{"formula": "V_O with added N near the a-SiO2/a-InGaZnO4 interface", "case": "3.3 Å into the amorphous InGaZnO4 from interface 1", "xc": "HISS", "remark": "one site in one model; includes a wider rearrangement of the stack; a lower structure may be missing; not checked against measurements", "binding energy (positive if bound) relative to a free N atom (charge +2 before and after) [eV]": 1.31}
{"formula": "bare (-111) surface of monoclinic HfO2", "case": "reaction Hf* + GeCl4(g) → [1 Ge in Hf's place]* + HfCl4(g) at a top Hf atom (originally bonded to 6 O), 1.31 nm² cell", "xc": "RPBE//r2SCAN+rVV10", "remark": "not checked against measurements", "reaction energy of the conversion [eV]": 1.94}